Calculations on GaMn4Hf (space group F-43m, no. 216) with DFT-r2SCAN yield a bare conduction-electron plasma energy Ep of 2.02 eV, a lowest volume plasmon energy Ep of 16.36 eV, a −ε1/ε2 at 633 nm of 0.21, a solar absorptivity of the opaque material of 38 %, a daylight transmittance of a 10 nm film of 18 % and a ⟨ε2^inter⟩ (800–2500 nm) of 51.